Calculated properties

rVV10 gives ZrSnSSe3 in Cm (-0.8% biaxial strain in the (100) plane) a density of electronic states g(E) within roughly 0.2 eV on either side of the Fermi level of 0.270 states/eV per atom, an E(ε) − E(0) of 0.924 meV per atom and a mean in-plane stress (negative in compression) of -0.751 GPa.